Simulation summary

compound  space group  system  theory  remark  result
H_i in a-InGaZnO₄ (quench rate 270 K/ps)  -  168-atom cell, configuration 6  HSE06 (relaxed in HSE06) + transition-state theory with r²SCAN prefactors  a learned potential made the glass; the activation energy is too high, to judge by measurements  log₁₀(D / cm² s⁻¹) in charge state +1 at 100 °C -19.6; log₁₀(D / cm² s⁻¹) in charge state +1 at 200 °C -15.8; log₁₀(D / cm² s⁻¹) in charge state +1 at 300 °C -13.4; log₁₀(D / cm² s⁻¹) in charge state +1 at 400 °C -11.7
isolated neutral Se–Sr atom pair  -  lowest-energy electronic solution found  scalar-relativistic r²SCAN  -  HOMO level at 0.7 Å separation -4.03 eV; HOMO level at 0.8 Å separation -3.42 eV; HOMO level at 0.9 Å separation -2.80 eV; HOMO level at 1 Å separation -2.22 eV; HOMO level at 1.1 Å separation -3.00 eV; HOMO level at 1.2 Å separation -2.96 eV
electron-impact cracking of BCl₂(NH₂) gas to BCl(NH₂)⁺ + Cl + 2e⁻  -  -  B2GP-PLYP-D3(BJ)//ωB97X-D3(BJ)  not checked against measurements  thermochemical threshold Eth(0 K) 11.90 eV
one Si atom replacing Hf in the W(001)/o-Hf₀.₅Zr₀.₅O₂/W(001) structure  -  1.0 Å from the electrode surface plane at interface 1, coordinated by 6 O, 7.5×10¹³ cm⁻²  PBEsol  one site in one model; the defect moves or rebonds away from this site; includes a wider rearrangement of the stack; not checked against measurements  energy of formation with respect to silicon and hexagonal close-packed hafnium, evaluated at the electrode Fermi level 1.39 eV
clean (1̄11) face of ZrO₂ in the monoclinic phase  -  Cl atom (in Cl3Hf; bonded to Hf, and to Zr of the surface; Cl-Hf 2.49 Å, Cl-surface Zr 2.81 Å) of the adsorbed product of the step HfCl4 → HfCl3* + Cl*, θ = 0.75 nm⁻²  HSE06 ΔSCF on r²SCAN+rVV10 geometries  not checked against measurements; the product may have lower forms  Cl 2p3/2 CLS vs. Hf-bonded Cl in gas-phase HfCl₄ -1.89 eV
an extra Cu atom in borophosphosilicate glass with three B and two P to 14 Si  -  charge 0, mean over cells  r²SCAN+rVV10 on r²SCAN geometries  not checked against measurements; the glass is a bond-switching model; charge or spin leaves the guest in some cells  migration barrier over 10 Å from the lowest-energy site 1.11 eV
SiOCH, modeled as methylated amorphous SiO₂ with 2.8 Si-CH₃ and 1.4 OH per nm²  -  inhibitor layer of butylphosphonic acid (bound by BuPO3H2 + OH* → PC4H10O3* + H2O), 1.45 nm² periodic slab model  r²SCAN+rVV10  this method missed its lab check on layers' densities and losses; another form might fill its gaps; one patch of a glass that a learned potential made; the slab may have a lower form  full-layer coverage, until sites run out or further molecules gain over 0.6 eV less than the first 0.7 molecules per nm²
the gas-phase dissociative electron attachment e⁻ + SiF(OMe) → SiF + OCH3⁻  -  -  B2GP-PLYP-D3(BJ)//ωB97X-D3(BJ)  not checked against measurements  thermochemical threshold Eth(0 K) 3.47 eV
wurtzite CoO(0001) with 5.7 bridging OH per nm² (a model of cobalt's native oxide)  -  reaction pyridine → C5H4N* + H* (by C-H scission), 1.40 nm² cell, gas at 10 Pa  transition-state theory on HSE06-D3(BJ)//r²SCAN+rVV10  r2SCAN+rVV10 missed its lab check on sticking probabilities; a by-product's leaving isn't counted; a lower path may exist; includes a rearrangement of the surface; other bonds change too; the product can fall back, so it assumes a further step that takes 1 s  log10 of net reaction events per site per second at 150 °C, disregarding competing reactions -5.8; log10 of net reaction events per site per second at 250 °C, disregarding competing reactions -7.2; log10 of net reaction events per site per second at 350 °C, disregarding competing reactions -8.1; log10 of net reaction events per site per second at 450 °C, disregarding competing reactions -8.7
electron attachment to an isolated GeH₃(NCO) molecule with dissociation into neutral GeH₃ and the NCO⁻ anion  -  -  PBE0-D3(BJ)//ωB97X-D3(BJ)  not checked against measurements  thermochemical threshold Eth(0 K) 0.70 eV
atomic Ir adsorbed on Si-terminated IrSi(011) (axes b < a < c)  -  periodic surface cell of 1.57 square nanometres  rev-vdW-DF2  the surface itself rearranges; lies above a mixture of thinner and denser layers in rev-vdW-DF2; may be far too high, as forms that rebuild the surface were set aside  work function at an adsorbate density of 10.2 nm⁻² 5.39 eV; q_Bader per adsorbate (average, 10.2 nm⁻²) -0.36 e; work function at an adsorbate density of 12.7 nm⁻² 5.54 eV; q_Bader per adsorbate (average, 12.7 nm⁻²) -0.32 e
face-centered cubic iridium  -  no grain boundaries, completely diffuse surface scattering, orientation average  r²SCAN + a Boltzmann size-effect model  -  resistivity at 295 K for a film thickness of 5 nm 8.24 μΩ cm; resistivity at 295 K for a film thickness of 10 nm 6.45 μΩ cm; resistivity at 295 K for a film thickness of 20 nm 5.51 μΩ cm; resistivity at 295 K for a film thickness of 50 nm 4.98 μΩ cm
gas-phase reaction ZrCp(NMe2)3 → Zr(NMe2)3 + Cp  -  -  PBE0-D3(BJ)  -  shortest Zr-C bond length to the leaving ligand in the reactant 2.529 Å; longest Zr–C distance to the leaving group in the reactant 2.578 Å; total Wiberg-Mayer bond index to the leaving ligand 1.01; q_Bader(LG), reactant (LG = leaving group) -0.57 e; electronic bond dissociation energy without fragment relaxation 467 kJ/mol
Rh(CH₃)F₅(a) → RhF₅(a) + CH₃(a), RhAl(110), Al/Rh termination  -  -  harmonic transition-state theory on r²SCAN+rVV10//rev-vdW-DF2  the same calculation in rev-vdW-DF2 missed its lab check on barriers; the barrier may be far too high, as the path may not begin at the reactant's lowest pose; only an estimate, as no saddle converged  log10 kf(200 °C) in s⁻¹ 9.5; log10 kf(300 °C) in s⁻¹ 10.0; log10 kf(400 °C) in s⁻¹ 10.3; log10 of the reverse rate constant in s⁻¹ at 300 °C, per site at unit coverages -4.0
(2×1) Si(001) with H termination everywhere else  -  band of the antisymmetric Ge-H stretch of GeH3 bonded to Si (mixed with the antisymmetric Ge-H stretch of GeH3 bonded to Ge; 2 modes per cell) at the reacting site after the step Ge2H6(g) → GeH3* + GeH3* (at neighbouring atoms of two dimers in one row (bare Si and bare Ge)), slab model with a cell area of 2.4 nm²  PBEsol  the product may have lower forms  average bond length for the stretching mode 1.537 Å
NbI₅* + SiH₃* -> NbI₄* + SiH₃I* on Si-terminated NbSi₂ (101̄2)  -  -  harmonic transition-state theory on r²SCAN+rVV10//rev-vdW-DF2  the same calculation in rev-vdW-DF2 missed its lab check on barriers; only an estimate, as no saddle converged  log10 of the forward rate coefficient in s⁻¹ per surface site at 200 °C, for unit coverages of the reactants 3.9; log10 of the forward rate coefficient in s⁻¹ per surface site at 300 °C, for unit coverages of the reactants 5.4; log10 of the forward rate coefficient in s⁻¹ per surface site at 400 °C, for unit coverages of the reactants 6.5
Σ27 (552)[1-10] symmetric tilt grain boundary in bcc W  -  -  r2SCAN  -  shortest W–W interatomic distance 2.46 Å
Al5Mo  R-3c  Al vacancy, site of multiplicity 18 and symmetry .2  r2SCAN  -  Ω_rel (supercell size: 192 sites) -4.2 Å^3
a free-standing (100) film of 2 cation layers cut from polar orthorhombic (Pca21) HfO2  -  polar axis c, bare  r²SCAN+rVV10  not checked against measurements; the film left that phase as it relaxed, and what it became depends on the search  average Bader charge on the cations of cation plane 1, counting inwards from the surface (mean of the two sides) 2.58 e
amorphous In-Ga oxide (In:Ga = 1:1)  -  In atom (bonded to 6 O; 3.73 Å from the defect) at an O vacancy holding two H (charge 0; as two H on metals; the missing O was bonded to 2 In and 1 Ga; nearest metals Ga at 1.9 Å, In at 2.1 Å, In at 2.2 Å, Ga at 3.6 Å and In at 3.7 Å)  LAK on r²SCAN geometries  such values missed their lab check, which had only other elements; a learned potential made the glass  ¹¹⁵In quadrupolar coupling constant C_Q -160 MHz
Ge(111), with one H on each top Ge atom  -  etch step (*Ge)3GeH + H2O(g) + H2O(g) → (*Ge)3Ge(OH) + H2(g) + H2O(g) (H2O replacing H, with a second H2O as the proton's relay), 1.25 nm² cell  rev-vdW-DF2//r²SCAN+rVV10  r2SCAN+rVV10 missed its lab check on barriers  activation barrier relative to the adsorbed reactants 1.45 eV; energy of the transition state with respect to the infinitely separated reactants 0.96 eV; reverse barrier from the adsorbed products 1.41 eV; overall reaction barrier, taken as the greatest climb from any state to a later one on the energy profile including desorption 1.45 eV
wurtzite aluminum nitride  -  point defect Mg_Al, charge -1, atom: N with 3 Al at 1.84 to 1.85 Å and 1 Mg at 2.02 Å, 2.0 Å from the defect  r²SCAN ΔSCF  such values missed their lab check  ΔEB(N 1s) relative to the perfect crystal -1.19 eV; initial-state contribution to the N 1s core-level shift relative to the perfect crystal -1.20 eV; final-state term of the N 1s CLS (referenced to the defect-free bulk) 0.01 eV
pristine Ru(0001)  -  (diisopropylamino)silane adsorbed on a full inhibitor layer of (dimethylamino)trimethylsilane (bound by SiMe3(NMe2) → SiC5H14N* + ½ H2; 1.9 per nm²), 1.57 nm² periodic slab model  r²SCAN+rVV10  -  minimum molecule–inhibitor H–H distance 2.23 Å; Si height of the precursor above the pristine layer's top heavy atom 1.5 Å; sum of the Bader net atomic charges over the adsorbed molecule 0.00 e
the aqueous half-reaction [SbCl(OH)5]⁻ + 2 H⁺ + 2 e⁻ ⇌ [SbCl(OH)3]⁻ + 2 H2O  -  -  ωB97M-V/SMD//B3LYP-D4 with 12 explicit outer waters  the method's mean absolute error on like measurements is 0.19 V  standard reduction potential E° versus the standard hydrogen electrode 0.59 V
the gas-phase dissociation CoMe(CO)3⁺ → CoMe(CO)2 + CO⁺  -  -  ωB97M-V//ωB97X-D3(BJ)  not checked against measurements; the double hybrid and the other functionals disagree  dissociation energy D_0 7.94 eV
PdAl  P213  Pd vacancy  PBEsol + dilute-defect thermodynamics  the same calculation in r2SCAN missed its lab check on diffusion in compounds  E_f^eff (300 °C, stoichiometric) 1.66 eV; apparent activation energy of defect formation at 300 °C for a 0.2 at.% Al excess 0.86 eV; apparent activation energy of defect formation at 300 °C for a 0.2 at.% Pd excess 2.45 eV
Cl at the Σ13 (320)[001] symmetric tilt grain boundary in fcc Cu  -  one solute atom per 0.69 nm²  RPBE  the same calculation in r2SCAN missed its lab check  segregation energy at the most stable site, relative to a substitutional site in bulk Cu (negative = favorable segregation) -0.85 eV
polar orthorhombic (Pca21) ZrO2 with In on 6.25% of the cation sites and compensating vacancies on 1.56% of the O sites  -  (001) film at +2% biaxial strain, one quasi-random Zr30In2O63 cell, single domain, axis 1 the long one and 3 along the polarization as counted from fluorite  r2SCAN  not checked against measurements  e33 -1.88 C/m²; e31 -3.17 C/m²; e32 -1.99 C/m²; e15 -0.49 C/m²; e24 0.54 C/m²
gaseous AlMe2(Me-amd)⁻  -  doublet, anion of: (N,N'-dimethylacetamidinato)dimethylaluminium  ωB97X-D3(BJ)  the ion is at best metastable  Hirshfeld partial charge on aluminum 0.47 e; sum of Hirshfeld atomic charges within each CH3 ligand -0.32 e; Hirshfeld charge on the N,N'-dimethylacetamidinato ligand -0.83 e; spin population (Hirshfeld) of the aluminum atom 0.05; Hirshfeld fragment spin population per methyl ligand 0; Hirshfeld spin population on the N,N'-dimethylacetamidinato ligand 0.93
the reaction CH3CHCH2* → CH2CHCH2* + H* on Rh(111)  -  -  harmonic transition-state theory on rev-vdW-DF2  this method missed its lab check on barriers  log10 kf(200 °C) in s⁻¹ 9.9; log10 kf(300 °C) in s⁻¹ 10.4; log10 kf(400 °C) in s⁻¹ 10.7; log10 of the reverse rate constant in s⁻¹ at 300 °C, per site at unit coverages 6.4; log10 of the probability of reaction per surface impingement from the gas at 300 °C 0.0
reaction Ru(dmbd)(CO)* → Ru(dmbd)* + CO* on Ru/Si-terminated CsCl-type RuSi(110)  -  dmbd: 2,3-dimethylbutadiene  rev-vdW-DF2  -  stretched Ru-C bond length in the TS geometry (bond breaking) 2.58 Å; magnitude of the TS imaginary frequency with the slab atoms held fixed 110 cm-1; total net Bader charge of the adsorbed species in the TS geometry -0.24 e; ΔZPE‡ (forward) -0.02 eV
gas-phase ion-pair formation e⁻ + Sn(OH)(Me-amd) → Sn(Me-amd)⁺ + OH⁻ + e⁻  -  Me-amd: N,N'-dimethylacetamidinato  r²SCAN-D4//ωB97X-D3(BJ)  not checked against measurements  thermochemical threshold Eth(0 K) 7.99 eV